DFT results

[HSE12s] SrZn2AlSi (I4mm, #107): calculated bandgap = 0.0 eV
[hybrid DFT (HSE06)] Ag4TaNb3O12 (Im-3m, #229): calculated bandgap = 2.9 eV
[DFT-PBEsol] Mg2GaAl2 (P2/m, #10), (001)-oriented surface, film 13.8 angstroms in thickness: calculated bandgap = 0.0 eV
[vdW-DF3-opt2] Hf2TaZr3GaBi2 (Amm2, #38): calculated bandgap = 0.0 eV
[hybrid DFT (HSE06)] KBiSSe (R3m, #160): calculated bandgap = 1.9 eV
[hybrid DFT (HSE06)] Hf2Au3 (P4/nmm, #129), (100)-oriented surface, film 5.3 angstroms in thickness: calculated bandgap = 0.0 eV
[AM05] Y3Co2Sn3 (C2/m, #12), (010)-oriented surface, film 6.5 angstroms in thickness: calculated bandgap = 0.0 eV
[r2SCAN+rVV10] Fe3As (P63/mmc, #194), (0001)-oriented surface, film 8.4 angstroms in thickness: calculated bandgap = 0.0 eV